DFT results

| formula | space group | case | theory | remark | result |
|---|---|---|---|---|---|
| AlSb | F-43m | Ge on Al's site, charge +1, no free-carrier scattering, 1e20 defects/cm³ | r2SCAN + T-matrix and Boltzmann transport | this method missed its lab check on dopants that give free carriers; the defect's scattering is probably a little low | lattice thermal conductivity at 300 K (with only the defect's force-constant change) 50.6 W/(m K) |
| InAs | - | N-on-As substitution (N_As), neutral, 1e20 defects/cm³ | PBEsol (partly with r2SCAN force constants) + T-matrix and Boltzmann transport | the same calculation in r2SCAN missed its lab check; the host's gap nearly or wholly closes in this functional | lattice thermal conductivity at 300 K (with only the defect's mass change) 18.6 W/(m K); lattice thermal conductivity at 300 K (with only the defect's force-constant change) 16.5 W/(m K) |
| GaP | - | In-on-Ga substitution (In_Ga), neutral, 1e20 defects/cm³ | PBEsol (partly with r2SCAN force constants) + T-matrix and Boltzmann transport | the same calculation in r2SCAN missed its lab check | lattice thermal conductivity at 300 K (with only the defect's mass change) 58.0 W/(m K); lattice thermal conductivity at 300 K (with only the defect's force-constant change) 80.3 W/(m K) |
| diamond (C) | - | substitutional Ni impurity (Ni_C), charge -1, 3 unpaired electrons, no free-carrier scattering, 1e20 defects/cm³ | PBEsol (partly with r2SCAN force constants) + T-matrix and Boltzmann transport | the same calculation in r2SCAN missed its lab check on dopants that give free carriers; leaves out scattering by the defect's spin or reorientation; from a small supercell, whose images affect the defect strongly | lattice thermal conductivity at 300 K (with only the defect's mass change) 667 W/(m K); lattice thermal conductivity at 300 K (with only the defect's force-constant change) 972 W/(m K) |
| zinc-blende AlAs | F-43m | C on Al's site, charge +1, no free-carrier scattering, 1e20 defects/cm³ | PBEsol (partly with r2SCAN force constants) + T-matrix and Boltzmann transport | the same calculation in r2SCAN missed its lab check on dopants that give free carriers | lattice thermal conductivity at 300 K (with only the defect's mass change) 66.6 W/(m K) |
| zinc-blende BAs | - | O-on-As substitution (O_As), charge +1, O relaxed off the site, no free-carrier scattering, 1e20 defects/cm³ | r2SCAN + T-matrix and Boltzmann transport | this method missed its lab check on dopants that give free carriers | lattice thermal conductivity at 300 K (free paths limited by boundaries to 20 nm) 15.5 W/(m K); lattice thermal conductivity at 300 K (free paths limited by boundaries to 100 nm) 32.6 W/(m K); lattice thermal conductivity at 300 K (free paths limited by boundaries to 1000 nm) 53.6 W/(m K) |
| alpha-Al2O3 | R-3c | Mn on Al's site, charge +1, 3 unpaired electrons, no free-carrier scattering, 1e20 defects/cm³ | HSE06 (partly with r2SCAN force constants) + T-matrix and Boltzmann transport | the same calculation in r2SCAN missed its lab check on dopants that give free carriers; the defect's scattering is probably a little low; leaves out scattering by the defect's spin or reorientation | lattice thermal conductivity at 300 K (perpendicular to c) 33.9 W/(m K); lattice thermal conductivity at 300 K (along c) 35.5 W/(m K) |
| AlN | - | Ta-on-Al substitution (Ta_Al), charge +2, no free-carrier scattering, averaged over directions | r2SCAN + T-matrix and Boltzmann transport | this method missed its lab check on dopants that give free carriers; the defect's scattering is probably a little low | lattice thermal conductivity at 300 K (1e17 defects/cm³) 341 W/(m K); lattice thermal conductivity at 300 K (1e18 defects/cm³) 319 W/(m K); lattice thermal conductivity at 300 K (1e19 defects/cm³) 238 W/(m K); lattice thermal conductivity at 300 K (1e20 defects/cm³) 104 W/(m K); lattice thermal conductivity at 300 K (1e21 defects/cm³) 26.6 W/(m K) |